Computed values

## interstitial O near the interface of Al2O3 on 4H-SiC(0001), 0.4 Å into the amorphous Al2O3 from interface 2, the C face, (000-1), of 4H-SiC against Al2O3, bonded to 1 C + 2 Si at charge +2, bonded to 1 Al + 1 C at charge -2
DFT-HSE06 results
remark: one site in one model; this method missed its lab check
isotropic part of the C-13 hyperfine tensor on the atom with the most spin, charge state +1: 3.5 MHz